Computed values

At the a learned potential, quasi-harmonic to first order, on a structure that the potential relaxed and DFT didn't level, Hg4 Pd2 Pr1 Tl3 (I4/mmm) shows a mean linear thermal expansion at 300 K by a learned potential of 18.8 10⁻⁶/K, a mean Grüneisen parameter at 300 K by a learned potential of 2.26, a thermal pressure coefficient at 300 K by a learned potential of 3.98 MPa/K, a thermal expansion along a at 300 K by a learned potential of 20.8 10⁻⁶/K, a thermal expansion along b at 300 K by a learned potential of 20.8 10⁻⁶/K and a thermal expansion along c at 300 K by a learned potential of 14.7 10⁻⁶/K.

According to a learned potential, quasi-harmonic to first order, on a structure that the potential relaxed and DFT didn't, potassium lanthanum sulfide (KLaS₂) (Fd3̄m) has a mean linear thermal expansion at 300 K by a learned potential of 13.1 10⁻⁶/K, a mean linear thermal expansion from 300 to 1000 K by a learned potential of 13.7 10⁻⁶/K, a mean Grüneisen parameter at 300 K by a learned potential of 1.32, a thermal pressure coefficient at 300 K by a learned potential of 1.83 MPa/K, a thermal expansion along a at 300 K by a learned potential of 13.1 10⁻⁶/K and a thermal expansion along b at 300 K by a learned potential of 13.1 10⁻⁶/K.

At the a learned potential, quasi-harmonic to first order, on a structure that the potential relaxed and DFT didn't level, Ho2InGe2 (P4/mbm) shows a mean linear thermal expansion at 300 K by a learned potential of 15.6 10⁻⁶/K, a mean Grüneisen parameter at 300 K by a learned potential of 1.87, a thermal pressure coefficient at 300 K by a learned potential of 3.41 MPa/K, a thermal expansion along a at 300 K by a learned potential of 20.3 10⁻⁶/K, a thermal expansion along b at 300 K by a learned potential of 20.3 10⁻⁶/K and a thermal expansion along c at 300 K by a learned potential of 6.2 10⁻⁶/K.

At the a learned potential, quasi-harmonic to first order, on a structure that the potential relaxed and DFT didn't level, K2 O5 Pb1 Sr2 (P1̄) shows a mean linear thermal expansion at 300 K by a learned potential of 13.7 10⁻⁶/K, a mean linear thermal expansion from 300 to 1000 K by a learned potential of 14.9 10⁻⁶/K, a mean Grüneisen parameter at 300 K by a learned potential of 1.43 and a thermal pressure coefficient at 300 K by a learned potential of 3.15 MPa/K.